Computed values

orthorhombic Cu2ZnSiSe4 (space group Pmn21) was studied in optB88-vdW, where its theoretical largest energy gap near the Fermi level equals 0.530 eV and its theoretical HOMO-LUMO energy gap ΔE_HL equals 0.530 eV. As measured, it has a band gap of 2.2 eV (wurtz-stannite, indirect, E parallel to c, extrapolated to 0 K).
Within r2SCAN meta-GGA, tetragonal Zr5TaIr2 (space group P-4m2) is found to have an enthalpy of formation of -0.47 eV/atom.
Within r2SCAN meta-GGA, a neutral platinum-on-silicon antisite (Pt_Si) (site 2 of 3) in tetragonal La2ScPt3Si4 (space group P-4m2) (30-site supercell) is found to have a mean radial displacement of the defect's first coordination shell (positive outward) of 0.200 angstrom and a maximum atomic displacement in the host lattice of 0.202 angstrom.
An antimony atom occupying a selenium lattice site (Sb_Se) in cubic NaAg3TiSe4 (space group P-43m) (on 1 of 16 sublattice sites) was studied in GAM, where its theoretical largest energy gap near the Fermi level equals 1.037 eV and its theoretical HOMO-LUMO energy gap ΔE_HL equals 0.000 eV.